First-principles data

formula & symmetry & system & method & remark & result \\
\hline
NbTi$_2$CN$_2$ & I4mm & (1 1 0) surface plane, 10.7 Å thin film & HSE & - & density of states within about 0.2 eV of the Fermi energy 0.288 states/eV per atom \\
Zn$_3$YCa$_2$ & - & (110) film, around 8 angstroms thick, outermost calcium swapped out for barium & MS-B86bl & doubtful & density of states within about 0.2 eV of the Fermi energy 0.780 states/eV per atom \\
Pd$_4$P & I4$_1$/a & (0 0 1) surface plane, 5.6 Å thin film & r²SCAN & - & density of states within about 0.2 eV of the Fermi energy 0.592 states/eV per atom \\
NiPtFe & - & (100) film, roughly 8 angstroms thick, using the ordered phase's crystallographic axes, outermost iron atoms replaced by cobalt & HSE & - & density of states within about 0.2 eV of the Fermi energy 0.269 states/eV per atom; spin polarisation near the Fermi level -17.41 %; highest spin magnetic moment among all atomic sites 3.516 μ_B \\
In$_2$Au$_2$Ca & I4/mmm & - & r²SCAN & - & density of states within about 0.2 eV of the Fermi energy 0.457 states/eV per atom \\
GaRhRuTa & I-4m2 & (1 0 0) surface plane, 8.2 Å thin film & HSE & - & density of states within about 0.2 eV of the Fermi energy 0.504 states/eV per atom \\
RhCaSiN & P4/nmm & - & r²SCAN & - & density of states within about 0.2 eV of the Fermi energy 0.161 states/eV per atom \\
Al$_3$Ni$_2$Mn & - & (110) film, around 8 angstroms thick, outermost aluminum swapped out for zinc & GGA-PBEsol & - & density of states within about 0.2 eV of the Fermi energy 0.685 states/eV per atom; highest spin magnetic moment among all atomic sites 3.279 μ_B \\